First-principles data

ωB97M-V//ωB97X-D3(BJ) run on reaction WF3Cl(g) + e⁻ → WF3⁺(g) + Cl⁻(g) + e⁻ (remark: not checked against measurements; a ground state's spin is unsure; spin-contaminated) finished: thermochemical threshold at 0 K = 8.68 eV
binary-encounter-Bethe (BEB) theory on Hartree-Fock orbitals with an ωB97M-V threshold run on gaseous ZrF2(NMe2)2, name: bis(dimethylamido)difluorozirconium (remark: not checked against measurements; Hartree-Fock's electronic state may differ from DFT's) finished: peak value of the total electron ionisation cross-section Q_ion = 20.1 Å², electron energy at the ionization cross section maximum = 86 eV